DFT results

Q: What does LAK on r2SCAN geometries give for an H atom (of a hydroxyl; nearest O at 1.008 and 1.56 Å; its O has Ga at 1.92 Å (which has 4 O), Zn at 2.05 Å (3 O), Zn at 2.28 Å (5 O)) at interstitial H (charge -1; as a hydroxyl; nearest metals Ga at 2.3 Å, Zn at 2.4 Å, Ga at 2.5 Å, Ga at 2.5 Å and Zn at 2.7 Å) in a-GaZnO (Ga:Zn = 2:1) (remark: such values missed their lab check, which had only other elements; a learned potential made the glass; metals trap two of the electrons; includes a lasting rearrangement of the glass)?
A: The ²H quadrupole coupling constant C_Q is 0.167 MHz and the η (EFG) is 0.13.

Q: What does r2SCAN on r2SCAN+rVV10 geometries give for a surface Si atom (bonded to F and 2 Si, and to C of the adsorbate; 1.4 Å below the adsorbate-free surface's top heavy atom) beside reacted CO2 (inserted into a surface Si-Si bond) on (2×1)-reconstructed Si(100) surface with each dimer atom capped by one F (θ = 0.85 nm⁻²) (remark: other products may be lower)?
A: The ground-state q_Bader(Si) is 1.46 e and the QTAIM charge of Si in the presence of the core hole, including the hole's charge is 0.44 e.

Q: What does optB88-vdW on rev-vdW-DF2 geometries give for an ordered monolayer of the phosphonic acid C18H39O3P (R-PO(OH)2 → RPO3H* + H*, R = octadecyl, H* on a surface anion) on β-Ga2O3, clean (010) surface (remark: not checked against measurements; the uncoated surface has a lower, rebuilt form; a small difference, which magnifies errors; at one density or more, protons moved, so the layer isn't quite the equation's product; at one density or more, includes a rearrangement of the surface)?
A: The energy change per molecule added on taking the packing density from 1.46 to 2.91 per nm² (negative if energy is released) is -5.5 eV and the energy change per molecule added on taking the packing density from 2.91 to 4.37 per nm² (negative if energy is released) is -4.5 eV.

Task: estimate the rev-vdW-DF2 on r2SCAN+rVV10 geometries result for the reaction La-O + H2 → La-H + H-O of one molecule with one La-O bond in amorphous LaAlO3 (lowest found in a search over such bonds) (remark: the same calculation in r2SCAN+rVV10 missed its lab check on reaction energies; a learned potential made the glass; the search is unsure in glasses with a metal; the attacked bond doesn't fully break).
Answer: E(product) − E(empty glass) − E(free molecule) -0.03 eV

Task: estimate the rev-vdW-DF2 result for an ordered monolayer of the sulfonic acid C6H6O3S (R-SO3H → RSO3* + ½ H2, R = phenyl) on clean Rh(111) (4.6 molecules per square nanometre, with 2 in the computational cell) (remark: this kind of calculation missed its lab check; such changes were mostly too negative).
Answer: ΔWF upon coating -2.78 eV

Task: estimate the r2SCAN result for substitutional Zn on the In site complexed with substitutional Zr on the In site (Zn_In–Zr_In) in bixbyite diindium trioxide (Ia-3) (charge 0, on the In site with 6 O at 2.18 Å and the In site with 6 O at 2.13 to 2.23 Å, atom: Zr with 6 O at 2.04 to 2.21 Å, part of the defect).
Answer: Zr Bader charge q (ground state) 2.64 e

Q: What does r2SCAN+rVV10 give for the reaction O-GaMe2* + N2O → O-GaMe(OMe)* + N2 (oxidant's insertion; following O-H* + GaMe3 → O-GaMe2* + CH4; the grafted Ga is bonded to one O and one OH of the surface) on α-cristobalite SiO2(101) with 4.9 single silanols per nm² (1.63 nm² cell) (remark: not checked against measurements)?
A: The E_ads before reaction (negative = bound) is -0.29 eV, the reaction energy after byproduct desorption, relative to the separated reactants is -2.80 eV, the energy of the adsorbed products relative to the separated reactants, prior to desorption is -2.93 eV and the desorption energy of the gas-phase product is 0.13 eV.

Task: estimate the optB88-vdW on rev-vdW-DF2 geometries result for an ordered monolayer of the silanetriol C6H8O3Si (O-H* + R-Si(OH)3 → O-Si(OH)2R* + H2O, R = phenyl) on hydroxylated rutile SnO2(110), with 4.7 terminal OH and 4.7 bridging OH per nm² (remark: this kind of calculation missed its lab check; sensitive to the slab's thickness; the silanes aren't cross-linked; at one density or more, includes a rearrangement of the surface).
Answer: packing density with the lower energy per molecule (3.11 vs. 4.66) 3.11 molecules/nm²

Task: estimate the PBEsol on rescaled r2SCAN geometries result for mode I cleavage on (101) in titanium(IV) oxide (TiO2) (I41/amd) (O-terminated on both sides, anatase, cleavage through a 1.18 Å gap between atomic planes) (remark: not checked against measurements; may depend on the slab's thickness).
Answer: relaxed work of separation W_sep in the 1×1 surface cell (both surfaces combined) 1.223 J/m^2

Task: estimate the DD-r2SCAN result for Ag on Zn's site in zinc-blende ZnS (F-43m) (net spin 2 μB at charge +1 and 1 μB at charge 0).
Answer: (+1/0) thermodynamic transition level above the valence band edge 0.21 eV and donor ionization energy (+1/0) 3.72 eV

Q: What does optB88-vdW//rev-vdW-DF2 give for H2O on MeCp-covered Ir(111) (MeCp coverage 1.9 nm⁻²) (A = 1.61 nm²) (remark: the same calculation in rev-vdW-DF2 missed its lab check on clean surfaces)?
A: The E_ads (negative if bound) is -0.47 eV.

Q: What does HSE06 give for substitutional Ta on the Hf site complexed with H in an interstitial position (Ta_Hf–H_i) in hafnium zirconate (HfZrO4) (Pc) (polar orthorhombic phase, Hf and Zr in alternate (001) planes, charge +1, spin 1/2, about C1 symmetry, nucleus: Ta with 7 O at 2.01 to 2.31 Å, part of the defect and with the most spin) (remark: transition-metal guests' couplings missed their lab check; this charge is never the stable one; the orbital term is left out, and may be large; the isotropic part lacks core polarization; in a test radical the isotropic part was over 25% off the all-electron value)?
A: The axial component b of the ¹⁸¹Ta hyperfine tensor (A∥ = A_iso + 2b) is -72.8 MHz.